PdInO2 (P63/mmc) by optPBE-vdW → density of states within about 0.2 eV of the Fermi level 0.177 states/eV per atom
Y3Ru2Au (P4/mmm), -1.5% uniaxial strain along [100] by r²SCAN+rVV10 → density of states within about 0.2 eV of the Fermi level 0.482 states/eV per atom, energy relative to the unstrained cell 1.757 meV/atom, uniaxial stress, positive in tension -2.015 GPa
rhombohedral RbZn4P2Bi (R-3m, no. 166) by HSE → density of states within about 0.2 eV of the Fermi level 0.109 states/eV per atom
cubic Al4AgCa (F-43m, no. 216) by GGA-PBEsol (remark: doubtful) → density of states within about 0.2 eV of the Fermi level 0.677 states/eV per atom